RPA@r²SCAN gives ZrTe (Fm-3m) an E − E(P-6m2) of 409.9 meV per atom.
PBEsol gives HfS (I4_1md) an E − E(P-6m2) of 20.46 meV per atom.
SevenNet-0 (machine-learned potential) gives ZrSe (Cmcm) an E − E(P-6m2) of -0.10 meV per atom.
RPA@r²SCAN predicts that RuB (Immm) has an E − E(P-6m2) of 14.52 meV per atom.